Computed values

the gas-phase reaction CH3CH2OH + cyclo[CH2SiH2CH2SiH2] → CH3CH2OSiH2CH2SiH2CH3, second reactant: a molecular model of a carbosilane ring of two Si; surface modeled: a low-k organosilicate by PW6B95-D3(BJ)//ωB97X-D3(BJ) (remark: not checked against measurements) -> enthalpy change from reactants to products at 298 K -173.2 kJ/mol
the gas-phase ligand exchange SiH3N(CH3)2 + AlI3 → SiH2IN(CH3)2 + AlHI2 by r2SCAN-D4//ωB97X-D3(BJ) (remark: not checked against measurements) -> enthalpy change from reactants to products at 298 K 38.1 kJ/mol
gas-phase reaction PtF4 → PtF3 + F by optB88-vdW//PBE0-D3(BJ) (remark: not checked against measurements; spin-orbit coupling is treated only roughly) -> molar enthalpy of reaction at 298 K 349.9 kJ/mol
the gas-phase oxygen transfer Ni(PF3)3 + N2O → NiO(PF3)3 + N2 by PBE0-D3(BJ)//ωB97X-D3(BJ) (ωB97X-V for some structures) (remark: the same calculation in ωB97M-V missed its lab check on transition metals' reaction enthalpies; a species has a lower, rearranged form; a species is a high-lying triplet, not what would really form) -> enthalpy change from reactants to products at 298 K -14.6 kJ/mol
gas-phase reaction Si(CH3)3(N(C(CH3)(NCH3))(CH3)) → Si(CH3)3(NC(CH3)(NCH3)) + CH3 by ωB97M-V//PBE0-D3(BJ) (remark: not checked against measurements; a species has a lower, rearranged form) -> molar enthalpy of reaction at 298 K 337.9 kJ/mol
gas-phase reaction ZnH(NEt2) → ZnH2 + EtN=CHMe by ωB97M-V//PBE0-D3(BJ) (remark: not checked against measurements) -> reaction enthalpy change, ΔH_rxn (298 K) 94.2 kJ/mol, reaction Gibbs energy, Δ_rG, at T = 298 K and p = 1 bar 48 kJ/mol, reaction Gibbs energy, Δ_rG, at T = 500 K and p = 1 bar 16 kJ/mol, reaction Gibbs energy, Δ_rG, at T = 700 K and p = 1 bar -17 kJ/mol
gas-phase reaction Ru(dmbd)(CO)2 + Si(OH)(NH2)3 → RuH(OSi(NH2)3)(dmbd)(CO)2, second reactant: a molecular model of a silanol on nitride; surface modeled: silicon nitride; dmbd: 2,3-dimethylbutadiene by r2SCAN-D4//ωB97X-D3(BJ) (remark: not checked against measurements; the new group bends back onto the metal, which a surface may not allow; the path may end in a higher isomer of the product) -> enthalpy change from reactants to products at 298 K -36.1 kJ/mol
gas-phase reaction Sb(OEt)3 + H2O → Sb(OH)(OEt)2 + EtOH by ωB97M(2)//PBE0-D3(BJ) (remark: not checked against measurements) -> reaction enthalpy change, ΔH_rxn (298 K) 3.6 kJ/mol
the gas-phase reaction Al(N(CH3)2)Br2 → AlHBr2 + CH3NCH2 by CCSD(T)//PBE0-D3(BJ) (remark: not checked against measurements) -> molar enthalpy of reaction at 298 K 184.0 kJ/mol
gas-phase reaction Ru(C2H5)Cp(CO)2 → RuHCp(CO)2 + C2H4 by ωB97M-V//PBE0-D3(BJ) (remark: not checked against measurements) -> molar enthalpy of reaction at 298 K 57.8 kJ/mol
gas-phase reaction HfCpCl3 + cyclo[NHSiH2NHSiH2] → Hf(cyclo[NSiH2NHSiH2])Cl3 + CpH, second reactant: a molecular model of a silazane ring of two Si; surface modeled: silicon nitride by CCSD(T)//ωB97X-D3(BJ) (remark: not checked against measurements; a structure keeps a stray imaginary mode) -> enthalpy change from reactants to products at 298 K 62.3 kJ/mol
gas-phase reaction Al(acac)(CH3)2 → Al(CH3)2 + acac, acac: acetylacetonate by CCSD(T)//PBE0-D3(BJ) (remark: not checked against measurements) -> molar enthalpy of reaction at 298 K 575.3 kJ/mol
the gas-phase reaction Pt(acac)2 → Pt(acac) + acac, acac: acetylacetonate by PBE0-D3(BJ) (remark: not checked against measurements) -> molar enthalpy of reaction at 298 K 459.7 kJ/mol, reaction entropy at 298 K and 1 bar 243 J/(mol K)
reaction of Pt(CH2CHCH2)2 with HCl to form Pt(CH2CHCH2)Cl and CH3CHCH2 in the gas phase by PW6B95-D3(BJ)//ωB97X-D3(BJ) (remark: the same calculation in ωB97M-V missed its lab check on transition metals' reaction enthalpies) -> enthalpy change from reactants to products at 298 K -25.5 kJ/mol
gas-phase reaction SnEt4 + H2O → SnEt3(OH) + C2H6 by ωB97M(2)//PBE0-D3(BJ) (remark: not checked against measurements) -> reaction enthalpy change, ΔH_rxn (298 K) -55.6 kJ/mol
gas-phase reaction Al(CH3CH(CH3)O)Cl2 → Al(CH3)Cl2 + CH3CHO by optB88-vdW//PBE0-D3(BJ) (remark: not checked against measurements) -> molar enthalpy of reaction at 298 K 148.9 kJ/mol
gas-phase reaction Al(CH3CH(CH2)CH3)Br2 → AlHBr2 + CH3C(CH2)CH3 by rev-vdW-DF2//PBE0-D3(BJ) (remark: the same calculation in ωB97M-V missed its lab check) -> molar enthalpy of reaction at 298 K 103.3 kJ/mol
the gas-phase reaction TiCl3(NHEt) → TiCl3(NH2) + C2H4 by r2SCAN-D4//PBE0-D3(BJ) (remark: not checked against measurements) -> reaction enthalpy change, ΔH_rxn (298 K) 88.9 kJ/mol
the gas-phase insertion MoOCl3 + SiCl2 → MoO(SiCl3)Cl2 by CCSD(T)//ωB97X-D3(BJ) (remark: the same calculation in ωB97M-V missed its lab check on transition metals' reaction enthalpies) -> enthalpy change from reactants to products at 298 K -176.7 kJ/mol
gas-phase reaction CH3NCHC(CH2)OH → CH2NCHC(CH2)OH + H by PBE0-D3(BJ) (remark: not checked against measurements) -> molar enthalpy of reaction at 298 K 332.2 kJ/mol, reaction entropy at 298 K and 1 bar 114 J/(mol K)
gas-phase reaction B(OMe)3 + H2S → B(OMe)2(SH) + MeOH by PBE0-D3(BJ) (remark: not checked against measurements) -> reaction enthalpy change, ΔH_rxn (298 K) 61.1 kJ/mol, reaction entropy at 298 K and 1 bar 19 J/(mol K)
exchange reaction TiI4(g) + AlCl3(g) → TiClI3(g) + AlCl2I(g) by PBE0-D3(BJ)//ωB97X-D3(BJ) (remark: not checked against measurements) -> enthalpy change from reactants to products at 298 K 1.2 kJ/mol
gas-phase reaction ZnH(OEt) → ZnH2 + MeCHO by PBE0-D3(BJ) (remark: not checked against measurements) -> reaction enthalpy change, ΔH_rxn (298 K) 110.0 kJ/mol, reaction entropy at 298 K and 1 bar 133 J/(mol K)
gas-phase reaction Fe(dmap)3 + H2O → Fe(OH)(dmap)2 + Hdmap, dmap: 1-dimethylamino-2-propoxo by ωB97M-V//PBE0-D3(BJ) (remark: not checked against measurements) -> reaction enthalpy change, ΔH_rxn (298 K) 11.4 kJ/mol, reaction Gibbs energy, Δ_rG, at T = 298 K and p = 1 bar -5 kJ/mol, reaction Gibbs energy, Δ_rG, at T = 500 K and p = 1 bar -18 kJ/mol, reaction Gibbs energy, Δ_rG, at T = 700 K and p = 1 bar -32 kJ/mol